Simulation summary

Calculations on TlSe-type TlInS2(1 0 0) [I4/mcm] (t_film = 11.6 Å) with DFT (PBEsol) yield an ionization potential of 5.77 eV.

With DFT (PBE), we obtain for Cu1 Mg1 O3(0001) [R-3] (t_film = 9.1 Å) a surface energy of 0.67 J/m2.

With DFT-LDA, we obtain for Ge1 Sc2 Te4(1 0 0) [I-4m2] (t_film = 5.9 Å) an electron affinity of 4.46 eV.

With DFT (PBEsol), we obtain for Ni1 O2 Sr1(0 0 1) [Cmcm] (t_film = 7.4 Å) a largest spin moment on one atom of 1.218 μB.

Calculations on Ga2 Ge2 O7(0 0 1) [C2/c] (t_film = 13.9 Å) with PW91 (remark: doubtful: it includes the strain energy of another functional's geometry) yield a surface energy of 0.97 J/m2.

Calculations on aluminum-site germanium (Ge_Al) in Al1 Na1 Si1 [P4/nmm] (1 in every 8 substituted) with DFT (PBE) (remark: doubtful: it includes the strain energy of another functional's geometry) yield a substitution energy of 0.65 eV.

With DFT (PBE), we obtain for C2 Cr1 Nb1(11-20) [P-6m2] (t_film = 5.8 Å) (remark: doubtful) a density of states within about 0.2 eV of the Fermi level of 0.906 states/eV per atom.

Calculations on S substituting for Cl in Na6O2BrCl [Fm-3m] (1 in 4) with DFT (r2SCAN) yield a net spin moment of the cell of 0.999 μB and a largest spin moment on one atom of 0.116 μB.

With DFT (PBEsol), we obtain for platinum-site cobalt (Co_Pt) (site 3 of 4) in ordered PtGe0.25Si0.75 [Pm] (1 in every 16 substituted) a substitution energy of 0.08 eV.

With DFT (PBEsol), we obtain for magnesium-site lithium (Li_Mg) in Mg2 O3 Zn1 [I4/mmm] (25% Li doping, +1.6% biaxial strain in the (001) plane) a lattice constant a of 3.044 Å, a lattice constant c of 12.29 Å, a mean distance from the doped site to its 6 nearest neighbours of 2.141 Å and a change in volume per atom of -1.883 %.

With PET-OMat-S (machine-learned potential), we obtain for CuAu-ordered GaSb0.5As0.5 [P-4m2] a volume of 26.9 Å³/atom.

Calculations on a neutral vacancy on the oxygen sublattice (V_O) (next to 2 Fe and 1 Sb) in Fe1 O4 Sb1 [Cmmm] (24 atoms per supercell) with DFT (PBEsol) yield a largest spin moment on one atom of 3.672 μB.